At the DFT-r2SCAN level, interstitial H near the interface of SiO2 on Si(001) under 1.5% biaxial compression (depth of 5.7 Å in amorphous SiO2 from interface 1, 1 O neighbor(s) in charge state +1, 1 Si neighbor(s) in charge state -1) (remark: one site in one model; one charge is only metastable; the same calculation in HSE06 missed its lab check) shows a transition level above valence band of Si (+1/0) of 1.17 eV and a transition level above valence band of Si (0/-1) of -0.02 eV.